When Co10NiAg (P3m1) is calculated with EAM (force field), the shear modulus (VRH average) is 58.20 GPa, the Hill-averaged Young's modulus is 156.6 GPa, the single-crystal elastic constant C11 is 242.5 GPa, the single-crystal elastic constant C12 is 143.8 GPa, the single-crystal elastic constant C13 is 110.9 GPa and the single-crystal elastic constant C33 is 304.0 GPa.